r²SCAN on HSE06 geometries gives Cr replacing In in cubic In₂O₃ (charge +1, spin 1, on the In site with 6 O at a mean 2.19 Å, about C2 symmetry, nucleus: Cr with 6 O at 1.90 to 2.12 Å, part of the defect and with the most spin) (remark: transition-metal guests' couplings missed their lab check; the orbital term is left out, and may be large; in a test radical the isotropic part was over 25% off the all-electron value) an axial part (A∥ − A_iso)/2 of the ⁵³Cr hyperfine tensor of -6.31 MHz.